DFT results

Compound, Space group, Case, Functional, Remark, Result
InGaZnO4, "P2/m, no. 10", "complex formed by a tungsten-for-indium substitution and a zinc antisite on the gallium site (W_In–Zn_Ga), alloy with ordered site occupancy", r2SCAN, -, double donor level (2+/+) above Ev 1.56 eV; donor level (+/0) above Ev 2.08 eV
double perovskite Ba2InTaO6, -, hydrogen interstitial (H_i), r2SCAN with HSE06 band edges, further charges may be stable, transition level (+/-) above Ev 4.08 eV; transition level (+/-) below Ec 1.80 eV
AgCd2InSe4, I-42m, "Cd on In's site, in the growth that favours it most", r2SCAN+rVV10 with HSE06 band edges, -, "defect formation energy ΔHD,q (q = +1, EF = EV) 1.75 eV; defect formation energy ΔHD,q (q = 0, EF = EV) 1.13 eV; defect formation energy ΔHD,q (q = -1, EF = EV) 1.20 eV"
Mg2Al2S5, P-3m1, "Al on Mg's site, in the growth that favours it most", r2SCAN+rVV10 with HSE06 band edges, -, formation energy ΔEf with the Fermi level at the center of the bandgap -0.57 eV
AuCu3-type YTl3, "Pm-3m, no. 221", Zn at infinite dilution, r2SCAN, it replaces Tl; with a chemical potential of -0.07 eV for the replaced atom, solution enthalpy referenced to the pure solute element 0.18 eV
4H-SiC, "P63mc, no. 186", complex formed by a fluorine-for-carbon substitution and an oxygen interstitial (F_C–O_i), HSE06, -, total magnetization for charge state q = +1 0 μ_B; total magnetization for charge state q = 0 1 μ_B
MgS, "R3m, no. 160", "lithium interstitial (Li_i), at the chemical potential limit most favorable to the defect", r2SCAN with HSE06 band edges, -, formation energy ΔEf with the Fermi level at the center of the bandgap -0.52 eV
NaPO3NH3, "P63, no. 173", nitrogen self-interstitial (N_i), HSE06, -, donor level (+/0) above Ev 2.17 eV; donor level (+/0) below Ec 4.90 eV; acceptor level (0/-) above Ev 3.64 eV; acceptor level (0/-) below Ec 3.42 eV; transition level (-/3-) above Ev 5.28 eV; transition level (-/3-) below Ec 1.78 eV
Na6CoS4 (11-20), "P63mc, no. 186", "terminated by Na (out of NaS) over S (out of NaS), Na, Na2CoS2, Na, NaS, NaS and Na, from the bulk band edges", r2SCAN, -, EA 1.37 eV
BaGeF6 (10-10), "R-3m, no. 166", "terminated by F (out of 3 F) over 2 F (out of 3 F) and BaGe, from the bulk band edges", r2SCAN, -, ionisation energy 9.62 eV
zinc-blende GaAs, F-43m, Se on As's site next to Si on As's site, r2SCAN, -, pair binding energy for (Se_As-Si_As) (q = 0) formed from Se_As (q = +1) + Si_As (q = -1) (positive means attraction) 0.28 eV
Sr2FeReO6, I4/m, -, r2SCAN, -, magnitude of ms(Fe) with SOC 3.73 μ_B; magnitude of ms(Re) with SOC 0.66 μ_B; total spin magnetization with SOC 3.05 μB per formula unit
KTP-type KGeO(PO4), -, "Tm on K's site, site 4a at 0.12 0.78 0.25", r2SCAN with HSE06 band edges, further charges may be stable, luminescence band width at 300 K for capture of a hole by the defect with charge 0 0.80 eV
GaN, -, complex formed by a scandium-for-gallium substitution and a nitrogen vacancy (Sc_Ga–V_N), r2SCAN, -, lowest total energy found for defects 3.23 Å apart minus that of the nearest pair in the +3 charge state -0.28 eV; lowest total energy found for defects 3.73 Å apart minus that of the nearest pair in the +3 charge state -0.22 eV; lowest total energy found for defects 3.74 Å apart minus that of the nearest pair in the +3 charge state -0.11 eV; lowest total energy found for defects 4.54 Å apart minus that of the nearest pair in the +3 charge state -0.06 eV
NiCu3 (010), "Pmmm, no. 47", "terminated by NiCu over 2 Cu and, on the other side, terminated by 2 Cu over NiCu", r2SCAN, -, surface energy γ̄ (mean of top and bottom surfaces) 2.00 J m⁻²; mean direction-averaged surface stress (tensile positive) 2.2 N/m
alpha-quartz SiO2, P3221, C on O's site next to Hf on Si's site, HSE06, C_O–Hf_Si(+2) may not be converged; C_O–Hf_Si(+1) may not be converged; the host may rearrange around C_O–Hf_Si(+1); the host may rearrange around C_O–Hf_Si(+2), double donor level (2+/+) above Ev 2.45 eV; double donor level (2+/+) below Ec 5.33 eV
corundum (Al2O3), -, complex formed by a fluorine-for-oxygen substitution and a zinc-for-aluminum substitution (F_O–Zn_Al), HSE06, -, metastable double acceptor level (-/2-) above Ev 6.56 eV; metastable double acceptor level (-/2-) below Ec 1.55 eV
CaMg2Bi2 (0001), "P-3m1, no. 164", "terminated by Mg over Bi, from the bulk band edges", HSE06, -, EA 2.60 eV
C13H11ClCuN3, Cmc21, -, r2SCAN+rVV10 with HSE06 band edges, only lower bounds, p-type doping limit above the VBM 0.85 eV; n-type pinning energy below the conduction band minimum 0.56 eV
xenotime-type HoAsO4, -, chlorine-for-oxygen substitution (Cl_O), HSE06, 4f levels left out, transition level (+/-) above Ev 3.63 eV; transition level (+/-) below Ec 2.44 eV
monoclinic FeNbO4 (001), "P2/c, no. 13", "terminated by 2 O over FeNb, from the bulk band edges", HSE06, -, ionisation energy 7.95 eV
θ-Ni2Si (11-20), -, terminated by Ni2Si over Ni2Si, r2SCAN, -, perpendicular relaxation of the outermost silicon atoms away from the slab's central plane 0.07 Å
Ba2Ag2CoO2Se2 (103), "I4/mmm, no. 139", "terminated by CoO over BaAg, from the bulk band edges", r2SCAN, -, EA 3.40 eV
cuprostibite (Cu2Sb), -, "(101) face, terminated by Cu over Cu and Sb", r2SCAN, -, tensile surface stress τ averaged over in-plane directions -0.6 N/m
Hf3Ni4Bi4, "I-42m, no. 121", self-trapped hole polaron, r2SCAN, no self-trapped carrier was found, stabilisation energy of the self-trapped state 0.00 eV
NaCuZr2F11, P-1, "(011) surface, ending in half a plane of F over 2 F, from the bulk band edges", r2SCAN, -, EA 6.26 eV
Ba5SrO6, "C2/m, no. 12", strontium vacancy (V_Sr), r2SCAN with HSE06 band edges, further charges may be stable, N_unpaired (q = -1) 1; N_unpaired (q = -2) 0.00
BN, "Fmm2, no. 42", -, HSE06, -, calculated electronic band gap of a single layer 5.65 eV
Cd0.233Mg0.767CN2, "R-3m, no. 166", statistically disordered mixed crystal, r2SCAN, -, mixing energy 6.4 meV per atom; enthalpic interaction parameter 0.143 eV per shared site; density 3.09 g/cm3; relative volume deviation from Vegard's law 0.1 %
2H-AgCoO2, -, "hydrogen interstitial (H_i), at the chemical potential limit most favorable to the defect", r2SCAN with HSE06 band edges, -, "defect formation energy ΔHD,q (q = +1, EF = EV) 0.37 eV; defect formation energy ΔHD,q (q = 0, EF = EV) 2.52 eV; defect formation energy ΔHD,q (q = -1, EF = EV) 5.78 eV"
MgO, Fm-3m, vacancy of O next to interstitial H, PBE0, the atom fills the vacancy, transition level (3+/+) above Ev 1.18 eV
Mg2HgS3, "Fdd2, no. 43", "nitrogen-for-sulfur substitution (N_S), 16b site (0, 0.25, 0.37)", r2SCAN with HSE06 band edges, further charges may be stable, N_unpaired (q = +3) 2; N_unpaired (q = +2) 1; N_unpaired (q = +1) 0.00; N_unpaired (q = -1) 0.00